Q: What does r2SCAN+rVV10 give for CaIn₅N₂ [P3̄m1]?
A: The spin polarisation of the current, negative for the minority spin is 0.0 %, the root-mean-square Fermi velocity is 11.05 10⁵ m/s, the lowest plasma frequency of any direction is 1.21 eV, the resistivity times mean free path is 31.2 10⁻¹⁶ Ω m², the resistivity times mean free path, along the best axis is 21.9 10⁻¹⁶ Ω m² and the resistivity times mean free path, along the worst axis is 219.6 10⁻¹⁶ Ω m².

Q: What does r2SCAN+rVV10 give for Nd₂SbTe₃ [P4̄m2]?
A: The spin polarisation of the current, negative for the minority spin is 0.0 %, the root-mean-square Fermi velocity is 13.87 10⁵ m/s, the lowest plasma frequency of any direction is 0.57 eV, the resistivity times mean free path is 30.2 10⁻¹⁶ Ω m², the resistivity times mean free path, along the best axis is 20.2 10⁻¹⁶ Ω m² and the highest plasma frequency of any direction is 5.86 eV.

Task: estimate the GGA-PBE result for CeNiBe [P6̄2m].
Answer: spin polarisation of the current, negative for the minority spin 0.0 %

Task: estimate the r²SCAN result for NiP [Pbca].
Answer: spin polarisation of the current, negative for the minority spin 0.0 %, lowest plasma frequency of any direction 2.34 eV, highest plasma frequency of any direction 2.84 eV, resistivity times mean free path 26.6 10⁻¹⁶ Ω m², resistivity times mean free path, along the best axis 23.3 10⁻¹⁶ Ω m² and resistivity times mean free path, along the worst axis 29.3 10⁻¹⁶ Ω m²

Q: What does r2SCAN+rVV10 give for AuTe₂Br [Cmcm]?
A: The spin polarisation of the current, negative for the minority spin is 0.0 %, the root-mean-square Fermi velocity is 5.26 10⁵ m/s, the lowest plasma frequency of any direction is 0.20 eV, the resistivity times mean free path is 143.6 10⁻¹⁶ Ω m², the resistivity times mean free path, along the best axis is 88.0 10⁻¹⁶ Ω m² and the highest plasma frequency is 1.95 eV.

Task: estimate the r²SCAN result for NaLaW₂O₆ [Fm3̄m].
Answer: spin polarisation of the current, negative for the minority spin 0.0 %, lowest plasma frequency of any direction 5.07 eV, highest plasma frequency of any direction 5.07 eV, resistivity times mean free path 12.0 10⁻¹⁶ Ω m², resistivity times mean free path, along the best axis 12.0 10⁻¹⁶ Ω m² and resistivity times mean free path, along the worst axis 12.0 10⁻¹⁶ Ω m²

Task: estimate the r2SCAN+rVV10 result for NaSrPt2 [P-6m2].
Answer: spin polarisation of the current, negative for the minority spin 0.0 %, root-mean-square Fermi velocity 6.48 10⁵ m/s, lowest plasma frequency of any direction 0.98 eV, resistivity times mean free path 22.9 10⁻¹⁶ Ω m², resistivity times mean free path, along the best axis 8.1 10⁻¹⁶ Ω m² and resistivity times mean free path, along the worst axis 257.5 10⁻¹⁶ Ω m²

Task: estimate the r2SCAN+rVV10 result for La₃H₇ [P3̄m1].
Answer: spin polarisation of the current, negative for the minority spin 0.0 %, root-mean-square Fermi velocity 4.02 10⁵ m/s, lowest plasma frequency of any direction 1.59 eV, resistivity times mean free path 29.6 10⁻¹⁶ Ω m², resistivity times mean free path, along the best axis 22.5 10⁻¹⁶ Ω m² and resistivity times mean free path, along the worst axis 79.3 10⁻¹⁶ Ω m²